Calculated properties

Crystal & Space group & Theory & Result \\
\hline
tetragonal K2 Sb1 Te3 & P4/nmm, No. 129 & r2SCAN+rVV10, from the optical spectrum & plasma energy of the free electrons 6.85 eV \\
CsSi4(SeH)3Se7 & R3 & DD-r2SCANH with spin-orbit coupling & calculated band gap 4.32 eV \\